According to HSE06 hybrid DFT, CoSnCl6 (R-3) has an electron effective mass m* of 0.68 m_0.

According to r2SCAN+D3(BJ), triclinic C16H4F6P2Se2 (P-1, No. 2) has an electron effective mass m* of 3.65 m_0.

According to DFT-LDA, CsKNaYCl6 (F-43m) has an electron effective mass m* of 0.80 m_0.

At the HLE16 level, orthorhombic AsBGaP (Pmm2, No. 25) shows an electron effective mass m* of 0.30 m_0.